compound  symmetry  method  volume per atom [Å^3/atom]
rhombohedral Fe3MoNb2  R-3m  r2SCAN+rVV10  14